DFT results

AsGa in F-43m, Ga-site Ni at the 30° As-core Shockley partial, Burgers vector 1/6⟨112⟩, line along ⟨110⟩, glide plane (111), core structure: glide set, with its core atoms paired along the line, one defect per 16.0 Å of line
functional: dielectric-dependent r2SCAN hybrid on r2SCAN geometries
remark: the same calculation in r2SCAN missed its lab check in Si; includes the potential of a charged line, which depends on the cell
binding energy to the dislocation in charge state -1 (positive = attractive): 0.61 eV

CSi in P63mc, substitutional N on the Si site at the Si-core 90° Shockley partial in the basal plane, 4H polytype, Burgers vector 1/3⟨1-100⟩, line along ⟨11-20⟩, glide plane (0001), core structure: glide set, with the double-period reconstruction, one defect per 12.3 Å of line
functional: HSE06 on r2SCAN geometries
remark: the same calculation in r2SCAN missed its lab check in Si
segregation energy from the bulk (charge state +1) to the dislocation core (charge state 0), Fermi level at mid-gap, sign chosen so that positive means attraction: 3.10 eV
binding energy to the dislocation in charge state +1 (positive = attractive): 2.72 eV
binding energy to the dislocation in charge state 0 (positive = attractive): 3.36 eV
binding energy to the dislocation in charge state -1 (positive = attractive): 3.60 eV

InP in F-43m, substitutional S on the P site at the In-core undissociated 60° dislocation, Burgers vector 1/2⟨110⟩, line along ⟨110⟩, glide plane (111), core structure: glide set, with a 5/7 ring and a single period, one defect per 16.7 Å of line
functional: HSE06 on r2SCAN geometries
remark: the same calculation in r2SCAN missed its lab check in Si; includes the potential of a charged line, which depends on the cell
binding energy to the dislocation in charge state +1 (positive = attractive): 0.18 eV

Si in Fd-3m, boron impurity on silicon site at an intrinsic (vacancy-type) Frank partial dislocation, Burgers vector 1/3⟨111⟩, line along ⟨110⟩, fault plane (111), core structure: 5/7 ring, with every atom fourfold, one defect per 15.4 Å of line
functional: HSE06 on r2SCAN geometries
remark: the same calculation in r2SCAN missed its lab check
dislocation binding energy for a Fermi level 0.17 eV above the valence band maximum, positive if attractive: 0.74 eV
dislocation binding energy for a Fermi level 0.92 eV above the valence band maximum, positive if attractive: 0.74 eV

GaP in F-43m, P-site S at the 30° Ga-core Shockley partial, Burgers vector 1/6⟨112⟩, line along ⟨110⟩, glide plane (111), core structure: glide set, with its core atoms paired along the line, one defect per 15.4 Å of line
functional: dielectric-dependent r2SCAN hybrid on r2SCAN geometries
remark: the same calculation in r2SCAN missed its lab check in Si; includes the potential of a charged line, which depends on the cell
binding energy to the dislocation in charge state +1 (positive = attractive): 0.42 eV

Ge in Fd-3m, interstitial Ge at the perfect screw dislocation, Burgers vector 1/2⟨110⟩, line along ⟨110⟩, core structure: glide set, reconstructed with a double period, one defect per 16.1 Å of line
functional: r²SCAN
remark: this method missed its lab check in Si; the clean dislocation would itself be charged; the clean core has a lower form
binding energy to the dislocation in charge state 0 (positive = attractive): 2.56 eV

AsB in F-43m, B-site Au at the 30° As-core Shockley partial, Burgers vector 1/6⟨112⟩, line along ⟨110⟩, glide plane (111), core structure: glide set, with its core atoms paired along the line, one defect per 13.5 Å of line
functional: r²SCAN
remark: this method missed its lab check in Si
dislocation binding energy for a Fermi level 0.11 eV above the valence band maximum, positive if attractive: 2.14 eV
dislocation binding energy for a Fermi level 0.7 eV above the valence band maximum, positive if attractive: 2.04 eV

Nb in Im-3m, Sb on Nb's site at the 1/2⟨111⟩ screw dislocation, Burgers vector 1/2⟨111⟩, line along ⟨111⟩, one defect per 8.5 Å of line
functional: GGA-PBEsol
remark: the same calculation in r2SCAN missed its lab check in other metals; only the best place tried, as it's hardly bound or is repelled
dislocation binding energy Eb (Eb > 0 means attraction): -0.01 eV

AlN in P63mc, Mg interstitial at a threading edge dislocation, Burgers vector 1/3⟨11-20⟩, line along [0001], glide plane (1-100), core structure: 4 ring, one defect per 10.0 Å of line
functional: HSE06 on r2SCAN geometries
remark: the same calculation in r2SCAN missed its lab check in Si; the clean core has a lower form, which was corrected for; the core shifts or is rebuilt, so it depends on the defects' spacing
segregation energy from the bulk (charge state +2) to the dislocation core (charge state 0), Fermi level at mid-gap, sign chosen so that positive means attraction: 4.58 eV
binding energy to the dislocation in charge state +2 (positive = attractive): 3.30 eV
binding energy to the dislocation in charge state 0 (positive = attractive): 8.33 eV
binding energy to the dislocation in charge state -1 (positive = attractive): 10.46 eV

C in Fd-3m, Al on C's site at the 90° Shockley partial, Burgers vector 1/6⟨112⟩, line along ⟨110⟩, glide plane (111), core structure: glide set, with the double-period reconstruction, one defect per 10.1 Å of line
functional: r²SCAN
remark: this method missed its lab check in Si
dislocation binding energy for a Fermi level 0.01 eV above the valence band maximum, positive if attractive: 3.53 eV
dislocation binding energy for a Fermi level 3.88 eV above the valence band maximum, positive if attractive: 3.46 eV

TeZn in F-43m, Te-site S at the 30° Zn-core Shockley partial, Burgers vector 1/6⟨112⟩, line along ⟨110⟩, glide plane (111), core structure: glide set, unreconstructed, one defect per 17.3 Å of line
functional: r²SCAN
remark: this method missed its lab check in Si
dislocation binding energy for a Fermi level 0.44 eV above the valence band maximum, positive if attractive: 0.20 eV
dislocation binding energy for a Fermi level 1.04 eV above the valence band maximum, positive if attractive: 0.23 eV

CdTe in F-43m, interstitial sodium at the 30° Shockley partial with an tellurium core, b = 1/6⟨112⟩, ξ ∥ ⟨110⟩, slip plane (111), lowest-energy core configuration found, one defect every 18.5 Å along the line
functional: r²SCAN
remark: this method missed its lab check in Si; includes the potential of a charged line, which depends on the cell
binding energy to the dislocation in charge state +1 (positive = attractive): 0.79 eV

AlSb in F-43m, Be on Al's site at the Sb core of the 30° Shockley partial, Burgers vector 1/6⟨112⟩, line along ⟨110⟩, glide plane (111), core structure: glide set, with its core atoms paired along the line, one defect per 17.5 Å of line
functional: dielectric-dependent r2SCAN hybrid on r2SCAN geometries
remark: the same calculation in r2SCAN missed its lab check in Si; includes the potential of a charged line, which depends on the cell
binding energy to the dislocation in charge state -1 (positive = attractive): 0.26 eV